Computed values

We ran HSE06 hybrid DFT on a pair made of Ti at the Hf position and Sn at the Hf position in monoclinic HfO₂ (charge -1, spin 1/2, about C1 symmetry, nucleus: O with 3 Hf at 2.12 to 2.21 Å and 1 Ti at 2.19 Å, 2.19 Å from the atom with the most spin) and found that its ¹⁷O principal hyperfine coupling constant (smallest in magnitude) is -1.31 MHz, its oxygen-17 hyperfine interaction tensor eigenvalue with the middle absolute value is 4.11 MHz, its largest-magnitude principal value of the ¹⁷O hyperfine tensor is 4.37 MHz and its core-polarization contribution to the ¹⁷O isotropic hyperfine coupling constant is 0.38 MHz.
When the band of the Si-O stretch of OH bonded to Hf and Si (one mode per cell) at the reacting site before the step O-HfCl3* + H → O-HfCl2* + HCl (earlier: HfCl4 binds at O-H and loses Cl as HCl) on alpha-cristobalite SiO₂ (101) surface carrying 4.9 × 10¹⁴ single silanols/cm² (1.6 nm² surface cell) is calculated with rev-vdW-DF2, the bond length averaged over the stretching bonds is 1.688 angstrom.